Relaxed structures from a DFT study of Co(tmeda)Cl2 adsorbed on Co/Si-terminated CoSi(100) precovered with 3.8 I per nm²

They can include metastable forms and reference structures, such as a clean host or a free molecule. Learned potentials proposed many of the starting structures, and made any amorphous part.

A slab (C6Cl2Co65H16I6N2Si64, net moment 2.3 μB), relaxed in rev-vdW-DF2 with the first 64 atoms held:
161
Lattice="12.4992 0 0 0 12.4992 0 0 0 27.5" pbc="T T F"
Co 0 2.219 6
Co 6.25 2.219 6
Co 3.125 5.344 6
Co 9.374 5.344 6
Co 0 8.469 6
Co 6.25 8.469 6
Co 3.125 11.594 6
Co 9.374 11.594 6
Si 0.983 0 6.055
Si 7.232 0 6.055
Si 4.107 3.125 6.055
Si 10.357 3.125 6.055
Si 0.983 6.25 6.055
Si 7.232 6.25 6.055
Si 4.107 9.374 6.055
Si 10.357 9.374 6.055
Si 4.687 0.58 6.874
Si 10.937 0.58 6.874
Co 2.468 1.562 6.929
Co 8.718 1.562 6.929
Si 1.562 3.704 6.874
Si 7.812 3.704 6.874
Co 5.593 4.687 6.929
Co 11.842 4.687 6.929
Si 4.687 6.829 6.874
Si 10.937 6.829 6.874
Co 2.468 7.812 6.929
Co 8.718 7.812 6.929
Si 1.562 9.954 6.874
Si 7.812 9.954 6.874
Co 5.593 10.937 6.929
Co 11.842 10.937 6.929
Co 4.687 2.468 8.21
Co 10.937 2.468 8.21
Co 1.562 5.593 8.21
Co 7.812 5.593 8.21
Co 4.687 8.718 8.21
Co 10.937 8.718 8.21
Co 1.562 11.842 8.21
Co 7.812 11.842 8.21
Si 0.58 1.562 8.264
Si 6.829 1.562 8.264
Si 3.704 4.687 8.264
Si 9.954 4.687 8.264
Si 0.58 7.812 8.264
Si 6.829 7.812 8.264
Si 3.704 10.937 8.264
Si 9.954 10.937 8.264
Co 5.344 0 9.138
Co 11.594 0 9.138
Si 3.125 0.983 9.084
Si 9.374 0.983 9.084
Co 2.219 3.125 9.138
Co 8.469 3.125 9.138
Si 0 4.107 9.084
Si 6.25 4.107 9.084
Co 5.344 6.25 9.138
Co 11.594 6.25 9.138
Si 3.125 7.232 9.084
Si 9.374 7.232 9.084
Co 2.219 9.374 9.138
Co 8.469 9.374 9.138
Si 0 10.357 9.084
Si 6.25 10.357 9.084
Co 0.016 2.215 10.424
Co 6.267 2.211 10.413
Co 3.134 5.346 10.411
Co 9.397 5.342 10.421
Co 0.01 8.482 10.43
Co 6.263 8.467 10.417
Co 3.132 11.591 10.421
Co 9.396 11.588 10.427
Si 4.117 3.116 10.475
Si 10.367 3.124 10.473
Si 7.24 6.24 10.467
Si 0.983 6.254 10.484
Si 4.109 9.371 10.477
Si 10.361 9.374 10.509
Si 0.987 12.49 10.493
Si 7.239 12.483 10.481
Si 4.704 0.554 11.316
Si 10.951 0.557 11.327
Co 2.5 1.542 11.32
Co 8.728 1.543 11.316
Si 1.58 3.688 11.308
Si 7.816 3.668 11.319
Co 5.598 4.666 11.308
Co 11.865 4.66 11.335
Si 4.687 6.8 11.312
Si 10.962 6.809 11.323
Co 2.463 7.807 11.325
Co 8.737 7.772 11.338
Si 1.561 9.937 11.34
Si 7.831 9.918 11.326
Co 5.612 10.907 11.323
Co 11.838 10.941 11.393
Co 4.741 2.488 12.589
Co 10.978 2.476 12.578
Co 1.593 5.611 12.587
Co 7.836 5.573 12.558
Co 4.714 8.709 12.575
Co 10.963 8.725 12.632
Co 7.847 11.839 12.592
Co 1.599 11.852 12.611
Si 0.598 1.535 12.763
Si 6.826 1.508 12.799
Si 3.693 4.643 12.77
Si 9.945 4.626 12.793
Si 6.807 7.736 12.761
Si 0.569 7.773 12.843
Si 3.712 10.878 12.78
Si 9.949 10.877 12.867
Si 9.442 0.91 13.444
Si 3.237 0.913 13.495
Co 2.233 3.005 13.461
Co 8.475 2.98 13.5
Si 0.124 4.028 13.524
Si 6.342 4.037 13.521
Co 5.334 6.101 13.473
Co 11.574 6.134 13.473
Si 9.474 7.118 13.51
Si 3.197 7.153 13.505
Co 8.416 9.25 13.478
Co 2.233 9.251 13.497
Si 6.329 10.271 13.511
Co 5.326 12.394 13.462
Si 0.066 10.303 13.571
Co 11.597 12.454 13.594
Cl 11.857 0.723 15.672
H 11.361 8.559 15.727
Cl 2.088 9.669 15.688
I 8.236 7.835 15.767
H 9.815 10.478 15.757
Co 0.372 11.239 15.828
I 2.781 2.733 15.916
I 7.713 3.305 15.911
I 11.808 5.127 15.878
I 4.441 6.471 15.855
I 5.828 11.59 15.888
C 11.575 8.755 16.786
C 10.087 10.678 16.801
H 0.094 8.409 17.001
H 10.03 11.759 16.982
N 11.466 10.207 17.059
H 3.117 0.099 17.348
H 10.855 8.194 17.406
H 9.369 10.154 17.455
H 3.163 10.846 17.666
H 1.173 1.364 17.882
N 1.267 11.758 17.92
C 2.739 11.799 17.998
H 12.164 0.592 18.397
H 1.312 9.719 18.394
C 0.756 0.534 18.464
C 11.778 10.447 18.494
C 0.764 10.619 18.712
H 11.24 11.35 18.813
H 3.063 11.998 19.039
H 11.39 9.611 19.103
H 1.062 0.643 19.523
H 0.973 10.773 19.791

A slab (C6Cl2Co65H16I6N2Si64, net moment 2.3 μB), relaxed in rev-vdW-DF2 with the first 64 atoms held:
161
Lattice="12.4992 0 0 0 12.4992 0 0 0 27.5" pbc="T T F"
Co 0 2.219 6
Co 6.25 2.219 6
Co 3.125 5.344 6
Co 9.374 5.344 6
Co 0 8.469 6
Co 6.25 8.469 6
Co 3.125 11.594 6
Co 9.374 11.594 6
Si 0.983 0 6.055
Si 7.232 0 6.055
Si 4.107 3.125 6.055
Si 10.357 3.125 6.055
Si 0.983 6.25 6.055
Si 7.232 6.25 6.055
Si 4.107 9.374 6.055
Si 10.357 9.374 6.055
Si 4.687 0.58 6.874
Si 10.937 0.58 6.874
Co 2.468 1.562 6.929
Co 8.718 1.562 6.929
Si 1.562 3.704 6.874
Si 7.812 3.704 6.874
Co 5.593 4.687 6.929
Co 11.842 4.687 6.929
Si 4.687 6.829 6.874
Si 10.937 6.829 6.874
Co 2.468 7.812 6.929
Co 8.718 7.812 6.929
Si 1.562 9.954 6.874
Si 7.812 9.954 6.874
Co 5.593 10.937 6.929
Co 11.842 10.937 6.929
Co 4.687 2.468 8.21
Co 10.937 2.468 8.21
Co 1.562 5.593 8.21
Co 7.812 5.593 8.21
Co 4.687 8.718 8.21
Co 10.937 8.718 8.21
Co 1.562 11.842 8.21
Co 7.812 11.842 8.21
Si 0.58 1.562 8.264
Si 6.829 1.562 8.264
Si 3.704 4.687 8.264
Si 9.954 4.687 8.264
Si 0.58 7.812 8.264
Si 6.829 7.812 8.264
Si 3.704 10.937 8.264
Si 9.954 10.937 8.264
Co 5.344 0 9.138
Co 11.594 0 9.138
Si 3.125 0.983 9.084
Si 9.374 0.983 9.084
Co 2.219 3.125 9.138
Co 8.469 3.125 9.138
Si 0 4.107 9.084
Si 6.25 4.107 9.084
Co 5.344 6.25 9.138
Co 11.594 6.25 9.138
Si 3.125 7.232 9.084
Si 9.374 7.232 9.084
Co 2.219 9.374 9.138
Co 8.469 9.374 9.138
Si 0 10.357 9.084
Si 6.25 10.357 9.084
Co 0.016 2.215 10.424
Co 6.268 2.212 10.413
Co 3.135 5.346 10.411
Co 9.397 5.342 10.421
Co 0.01 8.482 10.43
Co 6.264 8.467 10.418
Co 3.132 11.592 10.421
Co 9.397 11.588 10.427
Si 4.117 3.117 10.475
Si 10.367 3.124 10.474
Si 7.241 6.24 10.467
Si 0.983 6.254 10.484
Si 4.11 9.371 10.477
Si 10.362 9.374 10.509
Si 0.987 12.491 10.493
Si 7.24 12.483 10.481
Si 4.704 0.555 11.316
Si 10.951 0.557 11.327
Co 2.5 1.543 11.321
Co 8.729 1.543 11.316
Si 1.581 3.688 11.309
Si 7.816 3.668 11.319
Co 5.599 4.666 11.308
Co 11.865 4.66 11.335
Si 4.688 6.8 11.312
Si 10.962 6.81 11.323
Co 2.464 7.807 11.325
Co 8.738 7.772 11.338
Si 1.561 9.937 11.34
Si 7.832 9.918 11.326
Co 5.612 10.908 11.322
Co 11.839 10.941 11.394
Co 4.742 2.488 12.589
Co 10.979 2.475 12.578
Co 1.593 5.61 12.586
Co 7.837 5.573 12.559
Co 4.715 8.709 12.574
Co 10.963 8.725 12.632
Co 7.848 11.84 12.592
Co 1.599 11.852 12.611
Si 0.599 1.535 12.764
Si 6.827 1.509 12.798
Si 3.693 4.643 12.77
Si 9.945 4.626 12.794
Si 6.808 7.736 12.762
Si 0.569 7.773 12.844
Si 3.713 10.879 12.78
Si 9.949 10.878 12.869
Si 9.443 0.91 13.444
Si 3.238 0.912 13.492
Co 2.235 3.004 13.465
Co 8.476 2.98 13.5
Si 0.123 4.027 13.525
Si 6.342 4.038 13.521
Co 5.334 6.102 13.472
Co 11.575 6.134 13.472
Si 9.474 7.119 13.51
Si 3.197 7.153 13.504
Co 2.235 9.251 13.495
Co 8.417 9.251 13.478
Si 6.33 10.272 13.51
Co 5.327 12.394 13.462
Si 0.067 10.302 13.571
Co 11.598 12.453 13.595
Cl 11.858 0.722 15.672
H 11.377 8.558 15.737
Cl 2.1 9.673 15.685
I 8.246 7.846 15.77
H 9.833 10.48 15.787
Co 0.383 11.243 15.826
I 2.778 2.774 15.921
I 7.71 3.307 15.909
I 11.802 5.125 15.877
I 4.452 6.481 15.855
I 5.844 11.597 15.887
C 11.601 8.751 16.795
C 10.114 10.674 16.831
H 0.12 8.403 17.002
H 10.057 11.753 17.019
N 11.495 10.203 17.073
H 3.122 0.142 17.313
H 10.884 8.19 17.419
H 9.403 10.144 17.488
H 3.196 10.889 17.628
H 1.169 1.38 17.867
N 1.291 11.775 17.905
C 2.763 11.836 17.966
H 12.176 0.588 18.399
H 1.367 9.737 18.378
C 0.769 0.545 18.454
C 11.825 10.44 18.505
C 0.813 10.63 18.703
H 11.281 11.334 18.837
H 3.096 12.038 19.003
H 11.457 9.595 19.116
H 1.086 0.658 19.509
H 1.033 10.786 19.779

A slab (C6Cl2Co65H16I6N2Si64, net moment 2.4 μB), relaxed in rev-vdW-DF2 with the first 64 atoms held:
161
Lattice="12.4992 0 0 0 12.4992 0 0 0 27.5" pbc="T T F"
Co 0 2.219 6
Co 6.25 2.219 6
Co 3.125 5.344 6
Co 9.374 5.344 6
Co 0 8.469 6
Co 6.25 8.469 6
Co 3.125 11.594 6
Co 9.374 11.594 6
Si 0.983 0 6.055
Si 7.232 0 6.055
Si 4.107 3.125 6.055
Si 10.357 3.125 6.055
Si 0.983 6.25 6.055
Si 7.232 6.25 6.055
Si 4.107 9.374 6.055
Si 10.357 9.374 6.055
Si 4.687 0.58 6.874
Si 10.937 0.58 6.874
Co 2.468 1.562 6.929
Co 8.718 1.562 6.929
Si 1.562 3.704 6.874
Si 7.812 3.704 6.874
Co 5.593 4.687 6.929
Co 11.842 4.687 6.929
Si 4.687 6.829 6.874
Si 10.937 6.829 6.874
Co 2.468 7.812 6.929
Co 8.718 7.812 6.929
Si 1.562 9.954 6.874
Si 7.812 9.954 6.874
Co 5.593 10.937 6.929
Co 11.842 10.937 6.929
Co 4.687 2.468 8.21
Co 10.937 2.468 8.21
Co 1.562 5.593 8.21
Co 7.812 5.593 8.21
Co 4.687 8.718 8.21
Co 10.937 8.718 8.21
Co 1.562 11.842 8.21
Co 7.812 11.842 8.21
Si 0.58 1.562 8.264
Si 6.829 1.562 8.264
Si 3.704 4.687 8.264
Si 9.954 4.687 8.264
Si 0.58 7.812 8.264
Si 6.829 7.812 8.264
Si 3.704 10.937 8.264
Si 9.954 10.937 8.264
Co 5.344 0 9.138
Co 11.594 0 9.138
Si 3.125 0.983 9.084
Si 9.374 0.983 9.084
Co 2.219 3.125 9.138
Co 8.469 3.125 9.138
Si 0 4.107 9.084
Si 6.25 4.107 9.084
Co 5.344 6.25 9.138
Co 11.594 6.25 9.138
Si 3.125 7.232 9.084
Si 9.374 7.232 9.084
Co 2.219 9.374 9.138
Co 8.469 9.374 9.138
Si 0 10.357 9.084
Si 6.25 10.357 9.084
Co 0.017 2.213 10.418
Co 6.27 2.209 10.415
Co 3.134 5.347 10.412
Co 9.396 5.341 10.415
Co 0.012 8.482 10.431
Co 6.264 8.466 10.419
Co 3.132 11.59 10.421
Co 9.399 11.587 10.428
Si 4.119 3.118 10.471
Si 10.364 3.12 10.473
Si 7.24 6.24 10.472
Si 0.982 6.255 10.483
Si 4.113 9.372 10.478
Si 10.363 9.375 10.509
Si 0.986 12.489 10.49
Si 7.243 12.484 10.482
Si 4.704 0.554 11.314
Si 10.948 0.555 11.328
Co 2.494 1.543 11.313
Co 8.735 1.532 11.326
Si 1.576 3.687 11.305
Si 7.824 3.673 11.31
Co 5.604 4.662 11.318
Co 11.855 4.659 11.329
Si 4.696 6.809 11.312
Si 10.959 6.809 11.323
Co 2.47 7.81 11.328
Co 8.738 7.777 11.336
Si 1.561 9.938 11.343
Si 7.835 9.924 11.325
Co 5.615 10.91 11.324
Co 11.84 10.941 11.396
Co 4.73 2.489 12.578
Co 10.972 2.468 12.568
Co 1.582 5.603 12.581
Co 7.837 5.591 12.565
Co 4.726 8.742 12.589
Co 10.967 8.724 12.63
Co 1.597 11.854 12.608
Co 7.856 11.852 12.594
Si 0.592 1.537 12.754
Si 6.815 1.512 12.784
Si 3.687 4.637 12.761
Si 9.933 4.631 12.783
Si 6.801 7.744 12.758
Si 0.572 7.768 12.844
Si 3.707 10.888 12.778
Si 9.952 10.886 12.872
Si 3.215 7.156 13.445
Si 3.234 0.913 13.481
Si 9.45 0.915 13.508
Co 2.224 3.001 13.466
Co 8.451 3.008 13.469
Si 0.108 4.021 13.514
Si 6.354 4.034 13.51
Co 5.299 6.131 13.47
Co 11.569 6.133 13.474
Si 9.473 7.129 13.511
Co 2.233 9.247 13.509
Co 8.425 9.256 13.476
Si 6.348 10.289 13.51
Co 5.325 12.397 13.467
Si 0.069 10.297 13.569
Co 11.609 12.457 13.602
Cl 11.99 0.694 15.662
H 11.388 8.574 15.725
Cl 2.155 9.643 15.71
I 8.275 7.965 15.778
H 9.89 10.549 15.807
Co 0.438 11.204 15.848
I 8.654 2.19 15.899
I 2.654 2.713 15.924
I 11.805 5.139 15.877
I 5.557 5.198 15.868
I 5.792 11.555 15.882
C 11.615 8.744 16.786
C 10.175 10.714 16.854
H 0.129 8.375 16.987
N 11.539 10.192 17.092
H 10.156 11.791 17.058
H 3.157 0.121 17.395
H 10.89 8.184 17.401
H 9.444 10.201 17.502
H 3.241 10.866 17.69
H 1.199 1.336 17.952
N 1.329 11.732 17.957
C 2.798 11.805 18.035
H 12.193 0.531 18.419
H 1.409 9.686 18.393
C 0.784 0.489 18.511
C 11.868 10.388 18.532
C 0.854 10.573 18.734
H 11.322 11.271 18.89
H 11.5 9.525 19.116
H 3.121 11.998 19.078
H 1.065 0.586 19.578
H 1.073 10.71 19.814

A slab (C6Cl2Co65H16I6N2Si64, net moment 1.2 μB), relaxed in rev-vdW-DF2 with the first 64 atoms held:
161
Lattice="12.4992 0 0 0 12.4992 0 0 0 27.5" pbc="T T F"
Co 0 2.219 6
Co 6.25 2.219 6
Co 3.125 5.344 6
Co 9.374 5.344 6
Co 0 8.469 6
Co 6.25 8.469 6
Co 3.125 11.594 6
Co 9.374 11.594 6
Si 0.983 0 6.055
Si 7.232 0 6.055
Si 4.107 3.125 6.055
Si 10.357 3.125 6.055
Si 0.983 6.25 6.055
Si 7.232 6.25 6.055
Si 4.107 9.374 6.055
Si 10.357 9.374 6.055
Si 4.687 0.58 6.874
Si 10.937 0.58 6.874
Co 2.468 1.562 6.929
Co 8.718 1.562 6.929
Si 1.562 3.704 6.874
Si 7.812 3.704 6.874
Co 5.593 4.687 6.929
Co 11.842 4.687 6.929
Si 4.687 6.829 6.874
Si 10.937 6.829 6.874
Co 2.468 7.812 6.929
Co 8.718 7.812 6.929
Si 1.562 9.954 6.874
Si 7.812 9.954 6.874
Co 5.593 10.937 6.929
Co 11.842 10.937 6.929
Co 4.687 2.468 8.21
Co 10.937 2.468 8.21
Co 1.562 5.593 8.21
Co 7.812 5.593 8.21
Co 4.687 8.718 8.21
Co 10.937 8.718 8.21
Co 1.562 11.842 8.21
Co 7.812 11.842 8.21
Si 0.58 1.562 8.264
Si 6.829 1.562 8.264
Si 3.704 4.687 8.264
Si 9.954 4.687 8.264
Si 0.58 7.812 8.264
Si 6.829 7.812 8.264
Si 3.704 10.937 8.264
Si 9.954 10.937 8.264
Co 5.344 0 9.138
Co 11.594 0 9.138
Si 3.125 0.983 9.084
Si 9.374 0.983 9.084
Co 2.219 3.125 9.138
Co 8.469 3.125 9.138
Si 0 4.107 9.084
Si 6.25 4.107 9.084
Co 5.344 6.25 9.138
Co 11.594 6.25 9.138
Si 3.125 7.232 9.084
Si 9.374 7.232 9.084
Co 2.219 9.374 9.138
Co 8.469 9.374 9.138
Si 0 10.357 9.084
Si 6.25 10.357 9.084
Co 0.017 2.214 10.404
Co 6.261 2.214 10.428
Co 9.402 5.348 10.4
Co 3.147 5.356 10.423
Co 0.029 8.467 10.416
Co 3.149 11.588 10.431
Co 9.371 11.591 10.416
Si 4.111 3.132 10.48
Si 10.367 3.114 10.464
Si 1 6.245 10.486
Si 7.24 6.258 10.459
Co 6.254 8.483 10.453
Si 4.108 9.366 10.543
Si 10.365 9.372 10.464
Si 0.988 12.485 10.465
Si 7.229 12.496 10.497
Si 10.93 0.549 11.308
Si 4.702 0.568 11.332
Co 2.472 1.545 11.295
Co 8.719 1.559 11.331
Si 1.569 3.671 11.324
Si 7.841 3.685 11.288
Co 5.604 4.68 11.318
Co 11.851 4.666 11.299
Si 10.965 6.806 11.297
Co 8.731 7.807 11.31
Si 1.58 9.916 11.328
Co 11.838 10.919 11.3
Si 4.697 6.8 11.36
Co 2.497 7.773 11.384
Si 7.81 9.94 11.353
Co 5.587 10.943 11.401
Co 7.887 5.596 12.535
Co 4.715 2.494 12.6
Co 10.969 2.456 12.563
Co 1.596 5.554 12.581
Co 10.983 8.711 12.559
Co 1.575 11.834 12.568
Co 7.828 11.853 12.625
Co 4.711 8.666 12.696
Si 0.561 1.478 12.78
Si 6.838 1.513 12.818
Si 9.982 4.628 12.762
Si 0.593 7.747 12.806
Si 6.87 7.751 12.782
Si 9.941 10.882 12.778
Si 3.711 4.65 12.866
Si 3.706 10.887 12.902
Si 3.163 0.905 13.399
Si 6.371 4.014 13.391
Si 9.436 0.916 13.52
Co 2.183 2.959 13.496
Co 8.489 3.044 13.509
Si 0.052 4.014 13.499
Co 5.436 6.091 13.521
Co 11.61 6.118 13.463
Si 9.493 7.115 13.451
Co 8.549 9.212 13.512
Co 2.193 9.266 13.496
Si 0.055 10.288 13.489
Co 11.563 12.36 13.463
Si 6.255 10.398 13.581
Co 5.275 12.477 13.622
Si 3.21 7.135 13.692
Co 6.56 8.639 14.941
H 5.714 2.431 15.505
Cl 6.187 6.438 15.617
H 7.145 1.365 15.694
Cl 8.587 9.333 15.695
N 5.287 0.375 15.767
I 0.98 2.826 15.825
H 4.334 10.491 15.792
I 10.626 0.001 15.856
I 8.82 3.617 15.925
I 2.489 6.087 15.943
I 11.022 6.536 15.859
I 1.223 9.748 15.874
H 3.603 1.629 15.962
C 6.123 1.56 16.032
H 6.849 11.475 16.003
H 3.22 12.387 16.111
C 3.954 0.668 16.355
C 5.924 11.762 16.524
H 3.808 8.327 16.57
C 4.968 10.601 16.686
N 5.635 9.305 16.908
H 6.142 1.778 17.115
C 4.565 8.395 17.354
H 4.04 0.758 17.455
H 4.293 10.802 17.542
H 6.209 12.151 17.521
H 4.961 7.398 17.558
H 7.401 10.114 17.806
C 6.609 9.391 18.021
H 7.065 8.404 18.167
H 4.089 8.798 18.269
H 6.085 9.688 18.949

A slab (Co64I6Si64), relaxed in rev-vdW-DF2 with the first 64 atoms held:
134
Lattice="12.4992 0 0 0 12.4992 0 0 0 27.5" pbc="T T F"
Co 0 2.219 6
Co 6.25 2.219 6
Co 3.125 5.344 6
Co 9.374 5.344 6
Co 0 8.469 6
Co 6.25 8.469 6
Co 3.125 11.594 6
Co 9.374 11.594 6
Si 0.983 0 6.055
Si 7.232 0 6.055
Si 4.107 3.125 6.055
Si 10.357 3.125 6.055
Si 0.983 6.25 6.055
Si 7.232 6.25 6.055
Si 4.107 9.374 6.055
Si 10.357 9.374 6.055
Si 4.687 0.58 6.874
Si 10.937 0.58 6.874
Co 2.468 1.562 6.929
Co 8.718 1.562 6.929
Si 1.562 3.704 6.874
Si 7.812 3.704 6.874
Co 5.593 4.687 6.929
Co 11.842 4.687 6.929
Si 4.687 6.829 6.874
Si 10.937 6.829 6.874
Co 2.468 7.812 6.929
Co 8.718 7.812 6.929
Si 1.562 9.954 6.874
Si 7.812 9.954 6.874
Co 5.593 10.937 6.929
Co 11.842 10.937 6.929
Co 4.687 2.468 8.21
Co 10.937 2.468 8.21
Co 1.562 5.593 8.21
Co 7.812 5.593 8.21
Co 4.687 8.718 8.21
Co 10.937 8.718 8.21
Co 1.562 11.842 8.21
Co 7.812 11.842 8.21
Si 0.58 1.562 8.264
Si 6.829 1.562 8.264
Si 3.704 4.687 8.264
Si 9.954 4.687 8.264
Si 0.58 7.812 8.264
Si 6.829 7.812 8.264
Si 3.704 10.937 8.264
Si 9.954 10.937 8.264
Co 5.344 0 9.138
Co 11.594 0 9.138
Si 3.125 0.983 9.084
Si 9.374 0.983 9.084
Co 2.219 3.125 9.138
Co 8.469 3.125 9.138
Si 0 4.107 9.084
Si 6.25 4.107 9.084
Co 5.344 6.25 9.138
Co 11.594 6.25 9.138
Si 3.125 7.232 9.084
Si 9.374 7.232 9.084
Co 2.219 9.374 9.138
Co 8.469 9.374 9.138
Si 0 10.357 9.084
Si 6.25 10.357 9.084
Co 0.014 2.219 10.426
Co 6.27 2.223 10.415
Co 3.139 5.34 10.412
Co 9.387 5.341 10.425
Co 0.012 8.461 10.419
Co 6.262 8.47 10.421
Co 3.135 11.595 10.425
Co 9.391 11.594 10.421
Si 4.115 3.119 10.484
Si 10.364 3.12 10.49
Si 0.982 6.242 10.486
Si 7.237 6.243 10.478
Si 4.112 9.37 10.482
Si 10.355 9.364 10.486
Si 0.989 12.496 10.499
Si 7.237 12.492 10.483
Si 4.707 0.562 11.32
Si 10.946 0.56 11.307
Co 2.498 1.534 11.342
Co 8.736 1.546 11.326
Si 1.581 3.685 11.318
Si 7.817 3.678 11.332
Co 5.6 4.676 11.319
Co 11.866 4.654 11.344
Si 4.687 6.808 11.32
Si 10.951 6.802 11.322
Co 2.472 7.786 11.299
Co 8.73 7.78 11.331
Si 1.566 9.94 11.303
Si 7.829 9.928 11.324
Co 5.609 10.91 11.329
Co 11.858 10.901 11.304
Co 4.745 2.501 12.595
Co 10.995 2.483 12.612
Co 1.611 5.624 12.594
Co 7.839 5.598 12.586
Co 4.718 8.726 12.583
Co 10.96 8.727 12.591
Co 1.619 11.861 12.623
Co 7.842 11.851 12.586
Si 0.597 1.533 12.805
Si 6.834 1.517 12.797
Si 9.943 4.634 12.792
Si 3.706 4.653 12.798
Si 0.572 7.775 12.839
Si 6.821 7.757 12.788
Si 3.723 10.901 12.81
Si 9.95 10.891 12.835
Co 2.202 9.301 13.41
Co 11.582 12.416 13.407
Si 3.266 0.938 13.547
Si 9.482 0.901 13.473
Co 2.219 3.047 13.455
Co 8.478 2.987 13.499
Si 0.132 4.058 13.545
Si 6.339 4.053 13.541
Co 5.344 6.131 13.488
Co 11.57 6.156 13.464
Si 3.197 7.193 13.504
Si 9.47 7.155 13.539
Co 8.446 9.271 13.463
Si 0.09 10.295 13.452
Si 6.354 10.286 13.539
Co 5.345 12.411 13.452
I 2.488 2.094 15.866
I 7.638 3.332 15.887
I 11.834 5.175 15.869
I 4.475 6.548 15.861
I 8.692 8.291 15.869
I 5.593 11.452 15.863
